Calculated properties

compound, symmetry, functional, RI (long-wavelength limit), optical dielectric constant, real part of the complex refractive index at 589 nm, double refraction at long wavelengths, birefringence at 589 nm, Abbe value, expt.
lanthanum oxyorthosilicate, C2/c, r²SCAN shifted to the HSE06 gap, 1.82, 3.31, 1.84, 0.032, 0.034, 50, "La2SiO5 (P21/c): refractive index = 1.855 (at 589 nm, middle principal value)"